At the PBEsol level, FeCo3Ni3Ge (space group P4mm) (-1.2% uniaxial strain along [100]) shows a D(E) averaged from about 0.2 eV below to about 0.2 eV above EF of 0.936 states/eV per atom, a spin polarisation of the electronic states near the Fermi level of -36.14 %, a highest spin moment of any atom of 2.499 Bohr magnetons, a strain energy Es of 0.647 meV/atom and an applied uniaxial stress (σ > 0 for tension) of -1.696 GPa.
According to Stillinger-Weber (force field), hexagonal ordered Hg0.5Zn0.5Se (space group P63mc) (P3m1 order with 50% unlike pairs) has a total energy with respect to the P3m1 configuration with 25% unlike-atom pairs of -0.002 meV/atom.
At the r2SCAN level, AgGd2Ge2 (space group P4/mbm) shows a D(E) averaged from about 0.2 eV below to about 0.2 eV above EF of 0.375 states/eV per atom, a spin polarisation of the electronic states near the Fermi level of -18.51 % and a highest spin moment of any atom of 6.858 Bohr magnetons.
At the r2SCAN level, LiCdGa2 (space group P2/m) shows a cell parameter a of 4.932 Å, a unit cell dimension b of 5.851 Å, a c of 7.546 Å, a theoretical density of 6.060 g cm⁻³, a mean nearest-neighbor separation of 2.753 Å and a conventional unit-cell parameter β of 102.3 degrees.
According to PBE, tetragonal BaSrZr2O6 (space group P4/mmm) (-2.4% biaxial strain in the (110) plane) has a cell parameter a of 4.191 Å, a c of 8.208 Å, a theoretical density of 5.803 g cm⁻³, a mean nearest-neighbor separation of 2.234 Å, a minimum first-shell distance around Ba of 2.902 Å and a longest Ba bond length in the first coordination shell of 3.023 Å.
According to PW91, monoclinic WMoN3F3 (space group Cm) (+2.4% biaxial strain in the (100) plane) has a D(E) averaged from about 0.2 eV below to about 0.2 eV above EF of 0.394 states/eV per atom.
At the LDA level, Cs2Te (space group Fm-3m) shows a V/N of 53.7 Å³ per atom.
At the SevenNet-0 (machine-learned potential) level, Hf3Nb3CrN7 (space group Cm) shows a heat of formation of -1.26 eV per atom.